Computed values

compound & symmetry & system & method & remark & result \\
\hline
reaction Sc(Me-amd)3* → Sc(CH3NC(CH3)NCH2)(Me-amd)2* + H* on Al/Sc-terminated Al3Sc(111) precovered with 10.3 Sc per nm² & - & 2.03 nm² cell, Me-amd: N,N'-dimethylacetamidinate & optB88-vdW//rev-vdW-DF2 & the same calculation in rev-vdW-DF2 missed its lab check on clean surfaces' barriers; the surface itself rearranges; the barrier may be too high, as the path starts above the reactants' lowest state & transition-state energy relative to the adsorbed reactant 0.68 eV \\
amorphous multicomponent oxide with In, Ga and Zn cations in a mole ratio of 5:1:3 & - & O atom (bonded to 1 In, 1 Ga and 2 Zn; 2.57 Å from the defect) at an O vacancy holding one H (charge -1; as H on metal; the missing O was bonded to 2 In and 2 Zn; nearest metals In at 1.7 Å, In at 2.0 Å, Zn at 2.3 Å, Zn at 2.9 Å and Ga at 3.6 Å) & LAK on r2SCAN geometries & such values missed their lab check; a learned potential made the glass; it may ionize in a larger cell; metals trap two of the electrons, and in HSE06 such forms are almost never as stable as charge +1 & ¹⁷O quadrupole coupling constant (C_Q) -1.38 MHz \\
wurtzite ZnO with Hf on 4.17% of the cation sites and compensating vacancies on 4.17% of the cation sites & - & stress-free, one quasi-random Zn44Hf2O48 cell, lowest unconstrained path found for polarization reversal in 48 formula units & HSE06 on r2SCAN+rVV10 geometries & not checked against measurements & switching barrier Eb 80.7 meV per formula unit \\
wurtzite ZnO(10-10), initially bare, with O replaced by 2 F at 4.5 per nm² & - & recoil ejection of ZnF from the surface, kick along the outward normal to the group ZnF as a whole with ligands that it shared with its neighbours, which has 1 Zn-O, 4 Zn-F and 1 F-Zn bonds to the surface and whose Zn lies 0.88 Å below the highest atom, 1.34 nm² cell at 0 K & r²SCAN & not checked against measurements & energy to remove a neutral ZnF fragment to infinity without any relaxation 8.36 eV \\
hexagonal La2O3 & P-3m1 & N on O's site next to N on O's site, charge -1, spin 1/2, on the O site with 6 La at a mean 2.73 Å and the O site with 4 La at a mean 2.39 Å, about Cs symmetry, nucleus: La with 6 O at 2.35 to 2.74 Å and 1 N at 2.74 Å, 2.74 Å from the atom with the most spin, mean of 2 alike & HSE & this charge is never the stable one; the isotropic part lacks core polarization & principal ¹³⁹La hyperfine coupling of smallest magnitude 8.70 MHz; lanthanum-139 principal hyperfine constant A2 (second largest in magnitude) 9.88 MHz; largest-magnitude principal value of the ¹³⁹La hyperfine tensor 51.1 MHz \\
amorphous multicomponent oxide with In, Ga and Zn cations in a mole ratio of 10:1:1 & - & O atom (bonded to 3 In; 3.09 Å from the defect) at interstitial H (charge -1; as a hydroxyl; nearest metals In at 2.6 Å, In at 2.6 Å, In at 2.7 Å, In at 2.8 Å and In at 3.1 Å) & r²SCAN & not checked against measurements; a learned potential made the glass; it may ionize in a larger cell; metals trap two of the electrons, and in HSE06 such forms are almost never as stable as charge +1; without the cell's charged background, about 0.2 eV higher per unit of positive charge; with the core hole its sign may differ & initial-state O 1s core-level shift (CLS) from the mean O binding energy in the defect-free film -0.21 eV; initial-state contribution to the O 1s binding energy shift, referenced to the same atom with no defect present 0.06 eV \\
C & Fd-3m & Ge on C's site next to a vacancy of C, charge -1, spin 1/2, about C2h symmetry, nucleus: C with 3 C at 1.51 to 1.54 Å and 1 Ge at 2.00 Å, 2.74 Å from the atom with the most spin, mean of 2 alike & HSE & - & ¹³C isotropic hyperfine parameter a_iso -13.8 MHz; b(¹³C) (where A∥ = a + 2b) -1.19 MHz; Voronoi atomic spin population ρ -0.012 electrons; Ns↑ − Ns↓ in the atom's PAW sphere -0.002 electrons; l = 1 component of the spin population in the atom's PAW sphere -0.007 electrons \\
otherwise clean GaSb(110) surface & - & reaction H* + H* → H2(g) (recombinative desorption) at two bonded surface atoms (Ga-H and Sb-H), 1.58 nm² cell & transition-state theory on rev-vdW-DF2//r2SCAN+rVV10 & r2SCAN+rVV10 missed its lab check on barriers & log10(k/s⁻¹) at 400 °C 5.7; log10(k/s⁻¹) at 550 °C 7.0; log10(k/s⁻¹) at 700 °C 8.0 \\
PH3 adsorption complex on hydroxylated α-Al2O3(0001) (5.1 terminal OH/nm², 5.1 bridging OH/nm²) & - & coverage 0.73 per nm², intact & ωB97M-V//r2SCAN+rVV10 & not checked against measurements & E_ads (negative for stable adsorption) -0.38 eV \\
GaAs (space group F-43m) doped with 3.4×10²⁰ cm⁻³ Ca occupying 1.56% of the Ga sublattice & - & periodic array of neutral dopants, at the undoped r2SCAN lattice & r²SCAN & the same calculation in HSE06 missed its lab check & spin-orbit correction to the optical mass of the rigid-band host at equal hole concentration 23 % \\
V adatom on a free-standing 1T-PtS2 monolayer containing a single top-layer S vacancy & - & where it lands from below & r2SCAN+rVV10 & - & net Bader charge of V 1.25 e; Hirshfeld moment on V 2.65 Bohr magnetons; spin moment of the whole cell (N↑ − N↓) 3 Bohr magnetons; minimum V–S separation 2.30 Å; minimum V–Pt separation 2.64 Å \\
gaseous Mo(iPr)F5 & - & name: pentafluoro(isopropyl)molybdenum & binary-encounter-Bethe (BEB) theory on G0W0 levels//ωB97X-D3(BJ) & not checked against measurements & total ionization cross section at an incident electron energy of 100 eV 18.3 Å²; total ionization cross section at an incident electron energy of 200 eV 15.9 Å²; total ionization cross section at an incident electron energy of 500 eV 10.1 Å²; total ionization cross section at an incident electron energy of 1000 eV 6.35 Å² \\
HfO2(-111) (monoclinic, hydroxylated, 2.3 terminal OH nm⁻² + 2.3 bridging OH nm⁻²) & - & surface Hf atom (bonded to 6 O, and to I of the adsorbate; 1.8 Å below the adsorbate-free surface's top heavy atom; one of 2 alike) beside intact adsorbed SiI4, coverage 0.76 per nm² & r2SCAN+rVV10 & partly dissociated, with a bond stretched by over 18%; at best metastable, as a reacted form is lower & d_min(Hf–O) 2.02 Å; maximum Hf–O bond length 2.25 Å; hafnium–iodine bond distance to the adsorbate 3.23 Å \\
amorphous multicomponent oxide with In, Ga and Zn cations in a mole ratio of 1:1:2 & - & Zn atom (bonded to 4 O; 3.58 Å from the defect) at interstitial H (charge +1; as a hydroxyl; nearest metals Zn at 2.4 Å, Zn at 2.6 Å, Zn at 2.8 Å, Ga at 2.9 Å and In at 3.0 Å) & r²SCAN & such values missed their lab check; a learned potential made the glass; includes a lasting rearrangement of the glass & C_Q(⁶⁷Zn) 26.9 MHz; quadrupole asymmetry parameter η 0.47 \\
amorphous multicomponent oxide with In, Ga and Zn cations in a mole ratio of 3:1:1 & - & Zn atom (bonded to 5 O; 2.59 Å from the defect) at interstitial H (charge -1; as a hydroxyl; nearest metals In at 2.3 Å, Zn at 2.3 Å, Zn at 2.6 Å, In at 2.7 Å and In at 2.8 Å) & LAK on r2SCAN geometries & such values missed their lab check; a learned potential made the glass; it may ionize in a larger cell; metals trap two of the electrons, and in HSE06 such forms are almost never as stable as charge +1 & C_Q(⁶⁷Zn) -19.6 MHz \\
magnesia (MgO) & - & complex formed by a Ti atom occupying a Mg lattice site and a Ga atom occupying a Mg lattice site, in its lowest form at each charge & HSE & the pair may not be bound; the supercell may bias an open shell's anisotropy; not checked against measurements & formation enthalpy change ΔHf of the defect (q = +2, EF = E_VBM) at -1.5% hydrostatic volumetric strain 49 meV; formation enthalpy change ΔHf of the defect (q = +2, EF = E_VBM) at +1.5% hydrostatic volumetric strain -45 meV; strain-induced change in formation energy of the defect in charge state +2 with the Fermi level at the valence band maximum, most favourable orientation, (001) biaxial strain of -2% 169 meV; strain-induced change in formation energy of the defect in charge state +2 with the Fermi level at the valence band maximum, most favourable orientation, (001) biaxial strain of +2% -75 meV; change in defect formation energy at -1% strain under uniaxial stress along [110] for charge state +2, most favorable orientation, Fermi level at the VBM 80 meV; change in defect formation energy at +1% strain under uniaxial stress along [110] for charge state +2, most favorable orientation, Fermi level at the VBM 55 meV \\
O_i in a-InGaZnO4 & - & at a site where it rests at charge 0 as a peroxide ion, with O bonded to Ga at 1.86 Å, and O bonded to Zn at 2.01 Å, In at 2.15 Å & DD-PBE0 & a learned potential made the glass; not checked against measurements, and a related check on crystals missed; a single hole may be bound too weakly; one site in one model; includes a lasting rearrangement of the glass; a lower form of another sort isn't counted & effective U of the defect -1.25 eV \\
bixbyite In2O3 & Ia-3 & Na on In's site, on the In site with 6 O neighbours at a mean 2.19 Å, net spin 1 μB at charge +1 and 0 μB at charge 0 & HISS & the same atoms are lower as another defect; such values missed their lab check & E(q = +1, Req of q = 0) − E(q = +1, Req of q = +1) 0.82 eV; electron–phonon coupling strength (Huang–Rhys factor) in charge state +1, from the geometry of charge state 0 25; effective harmonic phonon energy of the q = +1 potential energy curve in the +1/0 configuration coordinate diagram 27 meV; E(q = 0, Req of q = +1) − E(q = 0, Req of q = 0) 1.39 eV; electron–phonon coupling strength (Huang–Rhys factor) in charge state 0, from the geometry of charge state +1 37; effective harmonic phonon energy of the q = 0 potential energy curve in the +1/0 configuration coordinate diagram 34 meV \\
SiH2I2(ads) on Mo5Si3(110) with Si termination & - & - & detailed balance with unit sticking on rev-vdW-DF2 & this method missed its lab check on binding energies; some starts fell apart, so it may be short-lived & log10 of the thermal desorption rate constant k_des in s⁻¹ at 200 °C -3.8; log10 of the thermal desorption rate constant k_des in s⁻¹ at 300 °C -0.1; log10 of the thermal desorption rate constant k_des in s⁻¹ at 400 °C 2.4 \\
disilicon dinitride oxide (Si2N2O) & Cmc21, orthorhombic & sinoite structure, axes c < b < a, in tension along [001], other stresses relaxed & r²SCAN & - & [100] lateral strain at a longitudinal tensile strain of 1% -0.1 %; [100] lateral strain at a longitudinal tensile strain of 2.5% -0.4 %; [100] lateral strain at a longitudinal tensile strain of 5% -0.8 %; [100] lateral strain at a longitudinal tensile strain of 7.5% -1.3 %; [100] lateral strain at a longitudinal tensile strain of 10% -1.9 %; [100] lateral strain at a longitudinal tensile strain of 12.5% -2.5 % \\
the reaction Ir(cod)(Cp)* + H* → Ir(cod)* + CpH* on Ir(211) precovered with 5.5 H per nm² & - & 1.82 nm² cell, cod: 1,5-cyclooctadiene & harmonic transition-state theory on optB88-vdW//rev-vdW-DF2 & the same calculation in rev-vdW-DF2 missed its lab check on clean surfaces' barriers; an adsorbate's ring lies on the surface, and has nearly left its metal; the barrier may be far too high, as the path may not begin at the reactant's lowest pose; the path may rise further; the barrier may be too low, as DFT didn't follow the whole path; only an estimate, as no saddle converged; may be too fast, as any rise to the separated fragments isn't counted & log10 k_fwd (s⁻¹ per site, unit coverages) at 200 °C -1.0; log10 k_fwd (s⁻¹ per site, unit coverages) at 300 °C 1.6; log10 k_fwd (s⁻¹ per site, unit coverages) at 400 °C 3.4 \\
Ga-Zn-O in the amorphous phase (Ga:Zn at. ratio 1:5) & - & O atom (bonded to 1 Ga and 2 Zn; 3.54 Å from the defect) at interstitial H (charge -1; as a hydroxyl; nearest metals Zn at 2.5 Å, Zn at 2.5 Å, Zn at 2.6 Å, Zn at 2.6 Å and Zn at 2.9 Å) & r²SCAN & such values missed their lab check; a learned potential made the glass; it may ionize in a larger cell; metals trap two of the electrons, and in HSE06 such forms are almost never as stable as charge +1; includes a lasting rearrangement of the glass & ¹⁷O quadrupole coupling constant (C_Q) 5.42 MHz; quadrupole asymmetry parameter η 0.62 \\
hexagonal germanium oxide & - & Mg atom occupying a Ge lattice site, net spin 0 μB at charge 0 and 1 μB at charge -1, in a metastable form at charge 0 & HISS & it has rearranged away from the named sites & mass-weighted displacement ΔQ between charge states 0 and -1 12.28 amu^½ Å; max. atomic displacement, 0/-1 0.91 Å \\
beta-trisilicon tetranitride & - & complex formed by interstitial H and a Ti atom occupying a Si lattice site, net spin 1 μB at charge 0 and 0 μB at charge -1, in a metastable form at charge 0 & HSE06 + one-dimensional multiphonon theory & a lower electronic state was found; one vibration describes it poorly; from an extrapolated curve; other routes probably dominate; such values missed their lab check badly, and real capture can be far faster & direct nonradiative multiphonon hole capture cross section at T = 300 K, initial charge state -1 2.1e-16 cm²; direct nonradiative multiphonon hole capture cross section at T = 150 K, initial charge state -1 4.1e-16 cm²; direct nonradiative multiphonon hole capture cross section at T = 450 K, initial charge state -1 1.4e-16 cm²; Cp (300 K, direct multiphonon capture, defect charge q = -1 before capture) 2.4e-09 cm³/s; Ea of the hole-capture cross-section σp(T) around 300 K (initial charge state q = -1) -0.02 eV \\
reaction Ta(NH2)Cp2* → TaCp2(NH)* + H* on N-terminated ε-TaN(10-11) & - & - & rev-vdW-DF2 & - & transition-state N–H bond length for the bond being broken 1.49 Å; rigid-slab imaginary frequency at the first-order saddle point, given as a positive number 1332 cm-1; net Bader charge of the adsorbate at the transition state -0.69 e; ΔZPE‡ (forward) -0.19 eV \\
Ge3≡Ge• dangling bond near the SiO2/Ge(001) interface & - & 1.1 Å into the Ge from interface 2, total charge 0, reaction: Ge• + HF → Ge-F + H & r²SCAN & one path at one site in one model; a route with other bond changes is lower; only H's modes are counted; not checked against measurements & zero-point energy contribution to the forward reaction barrier for hydrogen (¹H) -0.276 eV; zero-point energy of the transition state minus that of the reactant state, with deuterium -0.195 eV; ZPVE correction to the reverse reaction barrier with H -0.004 eV; zero-point correction to the reverse barrier with deuterium -0.003 eV; zero-point vibrational energy (ZPVE) correction to the energy of reaction, with H -0.271 eV; zero-point vibrational energy (ZPVE) correction to the energy of reaction, deuterium case -0.192 eV \\
breaking of the Si–N bond by two molecules of aqueous HF in a SiF3-N(SiH3)2 cluster representing silicon nitride & - & 3 further explicit waters, etchant at 1 mol/L, its parts already together, an alternative to the lowest path found, associative path & ωB97M-V/SMD//B3LYP-D4 & this method missed its lab check; ωB97M-V's Si-N barriers are far below those from measured etch rates & Gibbs free energy barrier at 25 °C (largest rise from the reactants or any preceding minimum) 39.4 kJ mol⁻¹ \\
the reaction Al(CH3)2Cl* → Al(CH3)2* + Cl* on Al/Cu-terminated θ-CuAl2(101) & - & - & r2SCAN+rVV10//rev-vdW-DF2 & the same calculation in rev-vdW-DF2 missed its lab check; the top lies below the separated reactants or products & transition-state energy relative to the adsorbed reactant 0.03 eV; TS energy vs. gas-phase reactant -1.45 eV \\
isolated Mg atom adsorbed at the B-type ledge of Ag(111) (triangular microfacet geometry) & - & - & GGA-PBEsol & the same calculation in r2SCAN+rVV10 missed its lab check on barriers & terrace migration energy for hopping, upper terrace 0.039 eV; activation energy for adatom hopping along the foot of the step 0.212 eV; E_hop for descent over the step (from the upper edge) 0.345 eV; additional step-edge barrier for hopping down, taken as descent saddle energy minus terrace saddle energy 0.319 eV; downhill exchange barrier at the step, from the upper edge 0.156 eV; Schwoebel barrier for exchange at the step edge (descent saddle less terrace saddle) 0.129 eV \\
NH2O⁻-mediated Si–P bond cleavage in SiH2(OH)–PH2 in water, a cluster model of phosphorus-doped silicon & - & 3 further explicit waters, etchant at 1 mol/L, associative path & PBE0-D3(BJ)/SMD//B3LYP-D4 & this method missed its lab check & relative Gibbs energy of the pre-reactive complex (25 °C, separated reactants as zero) -20.8 kJ mol⁻¹; G_rel of the 1st TS (forming Si–O bond, 25 °C, zero at separated reactants) 14.4 kJ mol⁻¹; Gibbs free energy at 25 °C of adduct intermediate Int1 referenced to the infinitely separated reactants -8.6 kJ mol⁻¹; ΔG(isolated reactants → transition state 2) for cleavage of the Si–P bond at 25 °C 6.6 kJ mol⁻¹; ΔG(IM2) relative to isolated reactants (bond cleaved, new group on central atom, T = 25 °C) -15.0 kJ mol⁻¹; free energy of the third activated complex (H transfer) relative to the sum of the individual reactant free energies at 25 °C -16.3 kJ mol⁻¹ \\
reaction AlH3(N(CH3)3)* → AlH3* + N(CH3)3* on Al/Rh-terminated RhAl(110) precovered with 15.8 Al per nm² & - & 1.01 nm² cell & r2SCAN+rVV10//rev-vdW-DF2 & the same calculation in rev-vdW-DF2 missed its lab check on clean surfaces' barriers; the surface itself rearranges; an adsorbed state may be short-lived; the barrier may be too high, as the path starts above the reactants' lowest state & transition-state energy relative to the adsorbed reactant 0.83 eV \\
Sn at the coincidence interface of Mo(110) with Ru(0001) & - & one solute atom per 1.05 nm², matched at 15:16 surface cells, rotated by 24.7°, Ru strained by 3% and 0.9% & r²SCAN & not checked against measurements; an idealized interface, with no sites tried inside the Ru & solute segregation energy to the free Mo fracture surface relative to a substitutional site in bulk Mo (negative if bound) -2.40 eV \\